Computed values

At the SevenNet-l3i5 (machine-learned potential) level, Fe substituting for Co in L12 TiCo3 in Pm-3m (1 in 24) shows a substitutional energy of 0.10 eV. At the DFT-PBEsol level, Cd_Zn in CuZnAs (copper zinc arsenide) in #216 (1 in every 8 substituted) shows a substitutional energy of 0.32 eV. According to DFT-PBEsol, Hg substituting for Ga (4-fold site) in Sr2ZnGa3Al4 in P-4m2 (1 in 12) has a substitutional energy of 0.09 eV. At the SevenNet-0 (machine-learned potential) level, Ti_Ta in Ta-Rh-Al compound TaRhAl2 in #123 (1 in every 8 substituted) (remark: doubtful: it relaxed to a cell whose proportions differ from the given one's by over 8%) shows a substitutional energy of -0.24 eV. At the DFT (r2SCAN) level, In substituting for Pb (next to 4 S and 2 Se) in PbSnSSe in P2/m (1 in 8) (remark: doubtful: the cells may differ in a second way, such as a distortion that only some of them made, so their differences needn't come from the stated change) shows a substitutional energy of 0.22 eV. According to DFT-PBEsol, erbium at the tin position (site 1 of 3) in monoclinic Si5Sn3 in Pm, monoclinic (on 1 of 12 sublattice sites) has a substitutional energy of 0.97 eV. At the hybrid DFT (HSE06) level, Hg_In (site 2 of 3) in Sr-Rh-Pd-In compound Sr2RhPd3In4 in #21 (1 in every 12 substituted) shows a substitutional energy of 0.45 eV. At the WC level, Bi substituting for Mo in MoP in P3m1 (1 in 18) (remark: doubtful: it includes the strain energy of another functional's geometry) shows a substitutional energy of 5.82 eV. At the r²SCAN+SOC level, Hf_Zr (site 2 of 2) in Zr4GaN2S in #187 (1 in every 16 substituted) shows a substitutional energy of 0.13 eV. According to DFT (LDA), Ag_Zr in 1T-zirconium ditelluride (1 in every 9 substituted) (remark: doubtful: it includes the strain energy of another functional's geometry) has a substitutional energy of 3.89 eV. According to PET-OMat-S (machine-learned potential), Pb_Mo (next to 9 Mo, 2 Ta and 3 Ti) in Ti-Ta-Mo compound Ti3TaMo8 in #71 (1 in every 24 substituted) has a substitutional energy of 2.17 eV. At the r²SCAN+rVV10 level, Ni substituting for Zn (next to 4 Au and 4 Rh) in Rh3AuZn4 in Pmmm (1 in 16) shows a substitutional energy of 1.30 eV. According to DFT (r2SCAN), Co_Ni (site 1 of 2) in Ni4ZnO8 (nickel zinc oxide) in #166 (1 in every 8 substituted) (remark: not the ground state) has a substitutional energy of -0.18 eV. According to DFT (LDA), In_B in NaBTiO4 in #82 (1 in every 5 substituted) (remark: doubtful: it includes the strain energy of another functional's geometry) has a substitutional energy of 3.70 eV. According to SevenNet-0 (machine-learned potential), Al substituting for Si (9-fold site) in Y3Pt2Si3 in Cmcm (1 in 18) has a substitutional energy of 0.72 eV. According to DFT (r2SCAN), As_Sb (4-fold site) in BaPd2Sb2 (barium palladium antimonide) in #129 (1 in every 12 substituted) has a substitutional energy of 0.09 eV. At the DFT (LDA) level, Ge substituting for In (site 2 of 6) in In6Ga2As7Sb in Cm (1 in 18) (remark: doubtful: it includes the strain energy of another functional's geometry) shows a substitutional energy of 0.88 eV. At the DFT-PBEsol level, Co_Cu in ZrCuSiP in #129 (1 in every 8 substituted) (remark: doubtful) shows a substitutional energy of -0.45 eV. According to DFT (r2SCAN), Ag substituting for Au (5-fold site) in Sr2Au3Zn4Al in C222 (1 in 9) (remark: doubtful: the cells may differ in a second way, such as a distortion that only some of them made, so their differences needn't come from the stated change) has a substitutional energy of 0.96 eV. According to hybrid DFT (HSE06), Zn substituting for In in InGa2AlP4 in Pm (1 in 4) has a substitutional energy of 0.88 eV. At the PET-MAD-S 1.6 (machine-learned potential) level, Pb substituting for V in V in Im-3m (1 in 54) shows a substitutional energy of 0.40 eV. According to MACE-MPA-0 (machine-learned potential), Ga_Sn in CaBi2SnO6 (calcium bismuth tin oxide) in #146 (1 in every 4 substituted) has a substitutional energy of 0.14 eV. According to DFT-PBEsol, Te substituting for Ti in baddeleyite-type TiO2 in P21/c (1 in 16) (remark: doubtful: two programs disagree under PBEsol) has a substitutional energy of 7.26 eV. According to DFT (LDA), In_Si in SiSb4Te7 in #164 (1 in every 4 substituted) (remark: doubtful: it includes the strain energy of another functional's geometry) has a substitutional energy of -0.94 eV. At the DFT-PBEsol level, Zn_Fe in HfFe6Ge4Si2 in #191 (1 in every 18 substituted) (remark: doubtful) shows a substitutional energy of 1.10 eV. According to DFT-PBEsol, a vanadium-on-Nb substitution in FeNbGe2 (iron niobium germanide) in #129 (1 in every 8 substituted) has a substitutional energy of 0.69 eV. At the PET-OMat-S (machine-learned potential) level, Li_Ge in Ge2N2O in #8 (1 in every 12 substituted) shows a substitutional energy of 5.21 eV. According to DFT (r2SCAN), Al_Zn in La-Rh-Zn-Ga compound La2Rh4ZnGa3 in #115 (1 in every 4 substituted) has a substitutional energy of -0.72 eV. At the SCAN+rVV10 level, Si substituting for C in CsPbCO3F in P-6m2 (1 in 6) (remark: doubtful: it includes the strain energy of another functional's geometry) shows a substitutional energy of -1.68 eV. At the DFT (r2SCAN) level, I substituting for S (site 3 of 3) in Cu2SiS3 in Fdd2 (1 in 12) shows a substitutional energy of 2.28 eV. According to hybrid DFT (HSE06), Zn_Ga (site 1 of 2) in InCu3Ga4O8 (indium copper gallium oxide) in #25 (1 in every 8 substituted) has a substitutional energy of 1.60 eV. According to SOGGA, Ba substituting for Sr in β-SrSi2 in I41/amd (1 in 10) (remark: doubtful: it includes the strain energy of another functional's geometry) has a substitutional energy of 0.12 eV.